compound & system & method & remark & harmonic wavenumber (intensity-weighted mean) [cm-1] \\
\hline
α-cristobalite SiO2(101) with 4.9 single silanols per nm² & band of the antisymmetric deformation of CH3 bonded to N (4 modes per cell) at the reacting site before the step O-Hf(C5H5)(NMe2)(OH)* + H2O → O-Hf(C5H5)(OH)2* + HNMe2 (earlier: HfCp(NMe2)3 binds at O-H and loses NMe2 as HNMe2, then H2O replaces the grafted group's NMe2 with OH, releasing HNMe2), 1.6 nm² cell & rev-vdW-DF2 & such values missed their lab check in r2SCAN+rVV10 & 1440 \\